DFT results

compound	method	volume [Å³ per atom]
A15 vanadium-gallium	rVV10	14